DFT results

HSE predicts that neutral Oᵢ in Ca₂Pt₃Zn [R-3m, rhombohedral] (24-atom host supercell) has a N(E) within ~0.4 eV of EF of 0.283 states/eV per atom.
r²SCAN predicts that Au8In [C2/m] has a N(E) within ~0.4 eV of EF of 0.281 states/eV per atom.
mBEEF predicts that P_Se (next to 3 Ca and 3 La) in Ca₂LaSe₃ [P-3m1, trigonal] (1 out of 12) has a N(E) within ~0.4 eV of EF of 0.300 states/eV per atom.
MS0 gives Sb_Pd in PdIn [Pm-3m, cubic] (1 out of 16) a N(E) within ~0.4 eV of EF of 0.326 states/eV per atom.